First-principles data

Compound & Space group & Theory & Cell volume per atom [Å³/atom] \\
\hline
CrCeO₂N & Pnma & DFT-r2SCAN & 11.3 \\
KTaF6 & F-43m & r2SCAN+rVV10 & 17.7 \\